Computed values

Co(EtCp)2 adsorbed on Si-terminated CoSi2(111) precovered with 6.1 Co per nm², 1.49 nm² cell; RPBE//rev-vdW-DF2 (remark: the same calculation in rev-vdW-DF2 missed its lab check on clean surfaces); E_ad (negative = bound) -0.14 eV
adsorbed CH₃CH₂I on Rh(111) bearing 1.3 preadsorbed 1,1,1,5,5,5-hexafluoroacetylacetonate (hfac) groups per nm², 1.57 nm² cell, hfac: hexafluoroacetylacetonate; rev-vdW-DF2 (remark: this method missed its lab check on clean surfaces; the clean surface's cell may differ in width); adsorption energy difference from the bare surface (positive if weaker) -0.27 eV
initially bare Ru(10-10), after adsorbing 6.5 N per nm², 0.92 nm² cell; r²SCAN+rVV10 (remark: r2SCAN+rVV10's magnetism here may be an artefact); back bonds broken per computational cell 0
amorphous Ga₂O₃ (a-Ga₂O₃), O atom (neighbours Ga at 1.79 Å (which has 4 O), Ga at 1.82 Å (5 O)), quenched sample no. 6, free of defects, convolved with a 1 eV broadening function, energies calibrated on the observed peak of ZnO; r²SCAN with half a core hole (remark: not checked against measurements; a learned potential made the glass); O K-edge absorption intensity at the top of peak 1 of 2 (as a cross section) 1.09 Mb; maximum cross-section σ_max of O K-edge absorption peak 2 of 2 0.99 Mb
Ni (Fm3̄m, no. 225), [111] tensile deformation with full transverse and shear relaxation; PBEsol; total magnetic moment of the 1-atom cell at a tensile strain of 12.5% 0.64 Bohr magnetons
cassiterite (SnO₂), silver substitutional on tin (Ag_Sn), charge 0, spin 1/2, about C2h symmetry, nucleus: Sn with 6 O at 2.02 to 2.07 Å, 3.21 Å from the atom with the most spin, mean of 2 alike; PBEsol on HSE06 geometries; net spin within the atom's Voronoi cell 0.001 electrons
amorphous Ga-Zn oxide (Ga:Zn = 1:1), O atom (bonded to 1 Ga and 3 Zn; 3.58 Å from the defect) at an O vacancy holding one H (charge +1; as H on metal; the missing O was bonded to 2 Ga and 1 Zn; nearest metals Ga at 1.8 Å, Zn at 2.0 Å, Ga at 2.8 Å, Ga at 3.5 Å and Ga at 3.6 Å); HSE06 on r²SCAN geometries (remark: such values missed their lab check; a learned potential made the glass; the sign means little, as η is near 1); ¹⁷O quadrupole coupling C_Q (eQV_zz/h) -3.67 MHz
Si(110):H (1 H per top Si), etch step (*Si)(*SiH)2Si• + PF5(g) → (*Si)(*SiH)2SiF + PF4(g) (the dangling bond taking F from PF5), simulation cell of 1.25 nm²; r²SCAN+rVV10 (remark: its k-points omit Γ, so the gap may be too wide); lowest unoccupied eigenvalue of the reacted slab, referenced to the vacuum level, with no gas-phase products present -3.37 eV
HfZrO₄ (Pc, no. 7), magnesium substitutional on hafnium complexed with an yttrium substitutional on hafnium (Mg_Hf–Y_Hf), polar orthorhombic phase, Hf and Zr in alternate (001) planes, charge -1, atom: Y with 7 O at 2.14 to 3.05 Å, part of the defect; r²SCAN ΔSCF (remark: such values missed their lab check, which had only other elements); Y 3d core-level binding energy shift relative to substitutional Y on the Hf site in charge state -1 0.29 eV; initial-state term of ΔE_B(Y 3d) (reference: Y on the Hf site, defect charge -1) 0.33 eV; final-state screening term in ΔE_B(Y 3d) relative to Y_Hf(q = -1) -0.04 eV
t-HfO₂ (112) slab in vacuum (P42/nmc, 8 cation layers), indexed to lattice parameters 3.6, 3.6 and 5.2 Å, both faces N-substituted, each with 1 × (2 N for 3 O) per 36 Å² cell; r²SCAN+rVV10 (remark: not checked against measurements; it may have no barrier to the lower form; only metastable; the k-mesh can miss a band edge); mean electron affinity χ of the two faces, referenced to the bulk conduction band minimum 1.15 eV
(448̄1) twinning boundary in the WC-type phase of TaN; r²SCAN + Landauer transport (remark: this method missed its lab check on pure metals' clean boundaries; a lower structure may exist; sensitive to the cell, as the crystal has few channels); spin-up RA product 238 fΩ m²; specific resistance of the spin-down channel 201 fΩ m²
4H-SiC (P6₃mc, no. 186), rhodium interstitial (Rhᵢ), 4H polytype, charge +2, spin 1/2, about Cs symmetry, nucleus: C with 4 Si at 1.91 to 2.01 Å and 1 Rh at 2.20 Å, 2.2 Å from the atom with the most spin, mean of 2 alike; HSE06; ¹³C Fermi contact term a 9.17 MHz; b(¹³C) (where A∥ = a + 2b) 2.07 MHz; net spin within the atom's Voronoi cell 0.013 electrons; N_s↑ − N_s↓ in the atom's PAW sphere 0.002 electrons; p-projected spin magnetization within the atom's PAW sphere 0.004 electrons
amorphous SiO2 with 4.1 OH per nm², reaction O-H* + O-Ta(OEt)4* → (O)2Ta(OEt)3* + EtOH (later ligand exchange; following O-H* + Ta(OEt)5 → O-Ta(OEt)4* + EtOH; the grafted Ta is bonded to one O and one OH of the surface), 1.45 nm² cell; transition-state theory on RPBE//r²SCAN+rVV10 (remark: r2SCAN+rVV10 missed its lab check on barriers; one patch of a glass that a learned potential made); log10 of the barrier-crossing rate constant (k in s⁻¹) at 100 °C 6.0; log10 of the barrier-crossing rate constant (k in s⁻¹) at 200 °C 7.5; log10 of the barrier-crossing rate constant (k in s⁻¹) at 300 °C 8.5; log10 of the barrier-crossing rate constant (k in s⁻¹) at 400 °C 9.2
non-crystalline Ga-Zn oxide of metal composition Ga:Zn = 1:2, Zn atom (bonded to 4 O; 2.45 Å from the defect) at interstitial H (charge -1; as a hydroxyl; nearest metals Zn at 2.4 Å, Zn at 2.4 Å, Zn at 2.4 Å, Zn at 2.7 Å and Ga at 2.9 Å); LAK on r²SCAN geometries (remark: such values missed their lab check; a learned potential made the glass; it may ionize in a larger cell; metals trap two of the electrons, and in HSE06 such forms are almost never as stable as charge +1; includes a lasting rearrangement of the glass); ⁶⁷Zn NQCC (C_Q) -26.2 MHz
splitting of Si(OH)₃-OGe(OH)₃ (model cluster for the oxide of SiGe) at its Si–O bond with H₂F₃⁻ as the etchant in aqueous medium, associative attack at 1 molar etchant, with 3 more water molecules included explicitly; LC-ωPBE-D3(BJ)/SMD//B3LYP-D4 (remark: this method missed its lab check; in ωB97M-V/SMD it lies below a neighboring minimum, so is no barrier from that side); ΔG‡(TS2, H transfer) measured from the separated reactants at 25 °C 23.0 kJ/mol; ΔG(TS3, Si–O cleavage + H transfer) vs. separated reactants at 25 °C 27.2 kJ/mol
non-crystalline In-Ga oxide of metal composition In:Ga = 3:1, In atom (bonded to 6 O; 3.83 Å from the defect) at an O vacancy (charge +2; the missing O was bonded to 4 In; nearest metals In at 2.1 Å, In at 2.2 Å, In at 2.4 Å, In at 2.6 Å and In at 3.5 Å); r2SCAN (remark: not checked against measurements; a learned potential made the glass; the structure isn't a minimum in HSE06; without the cell's charged background, about 0.2 eV higher per unit of positive charge; with the core hole its sign may differ); In 1s binding energy shift in the initial-state approximation, relative to the In mean in the pristine film 0.08 eV; initial-state indium 1s core-electron binding energy minus that of the same atom without the defect 0.15 eV
Si₂CN₄ (Aea2, no. 41), barium substitutional on silicon (Ba_Si); r2SCAN; Bader charge on Ba for defect charge state q = 0 1.60 e; Bader charge on Ba for defect charge state q = -1 1.57 e; Bader charge on Ba for defect charge state q = -2 1.56 e
monoclinic ZrO₂, fluorine substitutional on oxygen complexed with a lanthanum substitutional on zirconium (F_O–La_Zr), q = +1, S = 1/2, 3-fold coordinated O site with a mean Zr–O distance of 2.09 Å, approximate C1 symmetry; r²SCAN on HSE06 geometries (remark: a lower, rearranged state exists); spin population summed over all F atoms 0.00 electrons; spin population summed over all La atoms 0.03 electrons; spin population summed over all O atoms 1.00 electrons; spin population summed over all Zr atoms -0.03 electrons
α-Al₂O₃, nitrogen substitutional on oxygen complexed with a silicon substitutional on aluminum (N_O–Si_Al), charge -1, spin 1/2, about C1 symmetry, nucleus: Al with 6 O at 1.84 to 1.97 Å, 3.34 Å from the atom with the most spin; r²SCAN on HSE06 geometries (remark: this charge is never the stable one; the isotropic part lacks core polarization); ²⁷Al isotropic hyperfine coupling constant 23.7 MHz; axial part b of the aluminum-27 hyperfine interaction (A∥ = A_iso + 2b) 1.28 MHz
wurtzite AlN (P63mc), Ca on Al's site next to Ge on Al's site, in its lowest form at each charge; HSE06 (remark: the pair may not be bound; not checked against measurements); (0/-2) charge transition level above the VBM at -1.5% hydrostatic volume change 5.179 eV; (0/-2) charge transition level above the VBM at +1.5% hydrostatic volume change 4.999 eV; (0/-2) charge transition level above the VBM at -2% biaxial strain in the (001) plane 5.306 eV; (0/-2) charge transition level above the VBM at +2% biaxial strain in the (001) plane 4.828 eV; (0/-2) charge transition level above the VBM at -1% strain under uniaxial stress along [100], most favorable defect orientation 5.133 eV; (0/-2) charge transition level above the VBM at +1% strain under uniaxial stress along [100], most favorable defect orientation 5.042 eV
non-crystalline In-Zn oxide of metal composition In:Zn = 1:5, O atom (bonded to 1 In and 2 Zn at 1.95 to 2.06 Å), pristine, quenched model 4; LAK on r²SCAN geometries (remark: such values missed their lab check; a learned potential made the glass); ¹⁷O quadrupole coupling C_Q (eQV_zz/h) -3.06 MHz
amorphous phase of In-Ga-Zn-O with 3:1:1 cation stoichiometry, In atom (bonded to 6 O; 3.92 Å from the defect) at an O vacancy (charge 0; the missing O was bonded to 3 In and 1 Zn; nearest metals In at 1.8 Å, In at 2.1 Å, Zn at 2.4 Å, In at 2.4 Å and Ga at 2.9 Å); LAK on r²SCAN geometries (remark: such values missed their lab check, which had only other elements; a learned potential made the glass); ¹¹⁵In NMR quadrupolar coupling parameter C_Q 109 MHz
non-crystalline In-Zn oxide of metal composition In:Zn = 2:1, O atom (bonded to 3 In and 1 Zn; 3.95 Å from the defect) at interstitial H (charge +1; as a hydroxyl; nearest metals Zn at 2.3 Å, In at 2.6 Å, In at 2.7 Å, In at 2.7 Å and In at 2.8 Å); HSE06 on r²SCAN geometries (remark: such values missed their lab check; a learned potential made the glass; the structure isn't a minimum in HSE06); ¹⁷O quadrupole coupling C_Q (eQV_zz/h) 2.75 MHz
the gas-phase protolysis Ta(CH3O)3Cl2 + CH3OH → Ta(CH3O)4Cl + HCl; ωB97X-D3(BJ); new Ta–O bond length in the first product 1.89 Å; first-product Mayer bond order for the newly created Ta–O bond 1.12; partial atomic charge (Hirshfeld) on Ta in product 1 0.82 e; newly formed H–Cl bond distance in product 2 1.28 Å; Mayer bond order of the new H-Cl bond in the second product 0.99
diffusion of subsurface F toward the Al/Ru-terminated RuAl(110) surface, 5.3 F/nm² adlayer (4 per cell), initial state: weakest-bound atom at its most stable site up to 2.15 Å deep, final state: at its most stable surface site, others adsorbed throughout; r²SCAN+rVV10 on rescaled rev-vdW-DF2 geometries (remark: not checked against measurements; the slab may have a lower magnetic state); overall activation barrier E_a (not ZPE-corrected) 0.00 eV
reaction 6 HfN(s) + N2H4(g) → 2 Hf3N4(s) + 2 H2(g); optB88-vdW//rev-vdW-DF2 (remark: not checked against measurements); electronic reaction energy ΔE_r -2.42 eV; Gibbs reaction energy at 200 °C, all gases at 1 bar each -3.15 eV; Gibbs reaction energy at 300 °C, all gases at 1 bar each -3.21 eV; Gibbs reaction energy at 400 °C, all gases at 1 bar each -3.27 eV
amorphous phase of In-Ga-Zn-O with 4:1:1 cation stoichiometry, O atom (bonded to 2 In and 1 Zn; 3.20 Å from the defect) at interstitial H (charge +1; as a hydroxyl; nearest metals In at 2.7 Å, Zn at 2.7 Å, Zn at 2.8 Å, In at 2.8 Å and In at 2.9 Å); r2SCAN (remark: such values missed their lab check; a learned potential made the glass); ¹⁷O quadrupole coupling C_Q (eQV_zz/h) 4.34 MHz; quadrupolar asymmetry parameter η_Q 0.08
amorphous GeS2, one CO2 molecule, at one cell's lowest site, centred 2.73 Å from the nearest atom of the undisturbed glass, closest contact O to S 2.97 Å, at rest; r²SCAN+rVV10 (remark: a learned potential made the glass); total Bader charge of the molecule -0.07 e; maximum intramolecular bond length d_max 1.170 Å; maximum displacement d_max of any glass atom 0.38 Å; deformation energy of the glass 0.11 eV
[Ge(C₂H₄O₂)(OH)₄]²⁻ dianion in the aqueous phase, octahedral, singlet, ligand bound by 2 alcohol O; ligand, in any protonation state: ethylene glycol; B3LYP-D4/C-PCM with 12 explicit outer waters; mean Ge–O(alcohol) bond length 1.926 Å; ⟨r(Ge–O_OH)⟩ 1.915 Å; number of solute–outer water hydrogen bonds with the solute as donor 2; number of solute–outer water hydrogen bonds with the solute as acceptor 10
aqueous etch step in which HF and H₃O⁺ together break the Si-O bond of the Ga-silicate cluster Si(OH)₃-OGa(OH)₂(H₂O), associative mechanism, 3 additional explicit waters, preformed etchant complex at 1 mol/L; ωB97M-V/SMD//B3LYP-D4 (remark: this method missed its lab check; includes the metal's uptake of water; the metal may hold too few waters; forms with a further bridge, which can be much lower, were left out); ΔG of the reactant complex vs. separated reactants (25 °C) -54.7 kJ/mol; first transition-state free energy referenced to the reactants at infinite separation (silicon–fluorine bond formation, 25 °C) -10.2 kJ/mol; G(first intermediate, adduct) − G(separated reactants) at 25 °C -20.5 kJ/mol; free energy of the second transition state (2 hydrogen transfers) with respect to the isolated reactants at 25 °C -3.8 kJ/mol; G(INT2, adduct) − G(separated reactants) at 25 °C -23.2 kJ/mol; free energy of the third activated complex (H transfer) relative to the sum of the individual reactant free energies at 25 °C 1.8 kJ/mol
hydrogen-terminated (100) surface of Si₀.₅Ge₀.₅ (2×1 reconstruction, one H per dimer atom), reaction Si-H* + AlCl3 → Si-AlCl2* + HCl (ligand exchange on a hydrogen-ended surface), A = 1.22 nm² per surface cell; r²SCAN+rVV10 (remark: not checked against measurements; one random arrangement of the alloy); ΔE_ads before reaction (negative if bound) -0.77 eV; reaction energy from separated reactants to separated products 0.97 eV; ΔE_rxn from the separated reactants to the adsorbed products, prior to desorption 0.40 eV; desorption energy of the gas-phase product 0.57 eV
alpha-TeO₂, lithium substitutional on tellurium (Li_Te); r2SCAN; Bader charge on Li for defect charge state q = -1 0.92 e; Bader charge on Li for defect charge state q = -3 0.91 e